1. ilmenite-type nickel titanium oxide: HLE17 (remark: doubtful) electron band mass 2.95 m_0
2. Ca2TiSnO6 (Fm-3m), on the lattice of Pb2TiSnO6: DFT-r2SCAN (remark: doubtful) electron band mass 2.51 m_0
3. monoclinic stannous oxalate (C2/c, #15), -1.5% biaxial strain in the (001) plane: vdW-DF-cx (remark: doubtful) electron band mass 4.06 m_0
4. rhombohedral MgZn6Te7 (R3m, #160), +2.25% biaxial strain in the (11-20) plane, other dimensions held: DFT-r2SCAN electron band mass 0.11 m_0
5. trigonal Pd3Sb2S8 (P-3m1, #164): r²SCAN+D3(BJ) electron band mass 0.41 m_0
6. monoclinic Cd3Zn3S2Se4 (Pm, #6), +0.8% biaxial strain in the (001) plane: DFT-PBEsol electron band mass 0.09 m_0
7. CdHgZnS3 (P3m1): DFT (LDA) electron band mass 0.08 m_0
8. C6Al2Cl10N2Se4 (P-1): HSE06+D3(BJ) electron band mass 2.29 m_0
9. SrS (Pm-3m), at 1.5 GPa: AM05 electron band mass 0.33 m_0
10. orthorhombic GaAl5SbAs5 (Pmm2, #25), +4.5% shear strain between [100] and [010]: DFT-HSE06 (remark: doubtful) electron band mass 0.33 m_0
11. Pb2Cd2SnSe5 (C2/m): DFT-r2SCAN electron band mass 0.19 m_0
12. trigonal RbZnInCl6 (P312, #149): PBEsol+D3 electron band mass 0.72 m_0
13. monoclinic C5H8N4O4 (Cc, #9), at 6 GPa: MGGAC electron band mass 3.32 m_0
14. monoclinic LiAs3O8 (C2/m, #12): DFT-r2SCAN electron band mass 0.53 m_0
15. monoclinic zinc tungsten oxide (P2/c, #13), on the lattice of MnWO4: DFT-r2SCAN electron band mass 1.50 m_0
16. monoclinic CaAgAsS4 (C2, #5): DFT (LDA) electron band mass 1.31 m_0
17. monoclinic C7H7NO2S4 (P21/c, #14): HSE06+D3 electron band mass 2.82 m_0
18. monoclinic dibarium trisilicate (P21, #4), +1.5% biaxial strain in the (001) plane: DFT (LDA) electron band mass 0.46 m_0
19. rhombohedral Pb2Hf7O16 (R-3, #148), +5.4% shear strain between [1-100] and [0001]: DFT-r2SCAN electron band mass 0.76 m_0
20. triclinic CuFeBr2I2 (P1, #1), -1% biaxial strain in the (001) plane: DFT-HSE06 (remark: doubtful) electron band mass 6.85 m_0
21. ZnI2, sheet: DFT-r2SCAN electron band mass 0.39 m_0
22. 1T-tin(IV) sulfide, +2.4% shear strain between [1-100] and [11-20]: GLLB-SC electron band mass 0.49 m_0
23. HfSn2S6, atomically thin sheet: DFT (LDA) electron band mass 0.59 m_0
24. trigonal Na2MnF6 (P-31m, #162): MGGAC (remark: doubtful) electron band mass 4.21 m_0